[GGA-PBEsol] single Ru adatom on Si(100)-(2×1), with one OH and one H on each dimer, and every OH on the same side of the row, allowing chemical reaction with the surface (remark: the same calculation in r2SCAN+rVV10 missed its lab check; an atom lies within the surface; it reacts with the surface, and a lower structure may well be missing): adatom binding energy E_b, free-atom reference (positive = bound) = 6.43 eV